First-principles data

crystal	symmetry	system	functional	remark	maximum zone-center phonon frequency (no LO-TO splitting) [cm⁻¹]
Ni2SbSn	P-6m2, no. 187	-	PBEsol	without LO-TO splitting	272
Pb8S5Se3	Cm	Cm order with 42% unlike pairs	PET-OMat-S (machine-learned potential)	without LO-TO splitting	208
tetragonal TlS	I4/mcm	-	PBEsol	without LO-TO splitting	295
HgSSeZn	P3m1, no. 156	-1.5% biaxial strain parallel to (10-10)	MACE-MPA-0+D3(BJ) (machine-learned potential)	without LO-TO splitting	299
C3H9Br2IS	C2/c, no. 15	under 2 GPa	PET-MAD-S 1.6 (machine-learned potential)	without LO-TO splitting	3197
AgF6RbSi	P312, no. 149	-	LDA	without LO-TO splitting	722
CuGa4Mn5	P4/mmm, no. 123	-	PET-OMat-S (machine-learned potential)	without LO-TO splitting	232
GeHg2P4Sn	I-4, no. 82	-	MACE-MPA-0 (machine-learned potential)	without LO-TO splitting	314
CoPd2PtS6	R-3, no. 148	-	MACE-MPA-0 (machine-learned potential)	without LO-TO splitting	283
Cs2Hg2S3	C2/m, no. 12	-	PET-OMAD-S (machine-learned potential)	without LO-TO splitting	315
Nb4Ni9Ti2	P-1, no. 2	-	MACE-MPA-0 (machine-learned potential)	without LO-TO splitting	235
TiPd3SiGe	P-6m2	-	MACE-MPA-0 (machine-learned potential)	without LO-TO splitting	228
BaCuBiS3	P21/m	-	MACE-MPA-0 (machine-learned potential)	without LO-TO splitting	264
Co6FePt7	C2/m, no. 12	-	EAM (force field)	without LO-TO splitting	244
Te2Zr	P-3m1, no. 164	-	r2SCAN	without LO-TO splitting	211
Fe5Mn2Ni3	P2/m, no. 10	-	MEAM (force field)	without LO-TO splitting	280
Al2AuPd6	Fmmm, no. 69	-	PBEsol	without LO-TO splitting	284
Au4HfMg3	P4/mmm, no. 123	-	MACE-MPA-0 (machine-learned potential)	without LO-TO splitting	250
Mg5SnSTeSe4	Cm	-	MACE-MPA-0 (machine-learned potential)	without LO-TO splitting	282
CoNi6Si7	P4/mmm, no. 123	-	PBEsol	without LO-TO splitting	385
Hg2SSe3Zn2	R3m, no. 160	-	Stillinger-Weber (force field)	without LO-TO splitting	418
Ru2Si4TiW	P2/m, no. 10	-	PET-OMat-S (machine-learned potential)	without LO-TO splitting	419
CoGeMnRh	F-43m, no. 216	-	PBEsol	without LO-TO splitting	256
Ca2MgS3	P-3m1, no. 164	-	MACE-MPA-0 (machine-learned potential)	without LO-TO splitting	331
CaCuAs	P-62m	-	PET-MAD-S 1.6 (machine-learned potential)	without LO-TO splitting	285
Ag3HfS4Tl	P-43m, no. 215	-	PET-OMAD-S (machine-learned potential)	without LO-TO splitting	390
C6Cu3LiNa2	R32, no. 155	-	PBEsol	without LO-TO splitting	1962
C3BrN	P21/m	-	PET-MAD-S 1.6+D3(BJ) (machine-learned potential)	without LO-TO splitting	2299
USi3	Pm-3m	+1.5% biaxial strain in the (001) plane	PET-OMat-S (machine-learned potential)	without LO-TO splitting	330
BaLuTe2H	P4/mmm	-	PBEsol	without LO-TO splitting	1212
C10H8Br2Cl2N2Pd	P-1, no. 2	under 2 GPa	r2SCAN+D3(BJ)	without LO-TO splitting	3252
Bi2OSSr5	P4/mmm, no. 123	-	SevenNet-0 (machine-learned potential)	without LO-TO splitting	298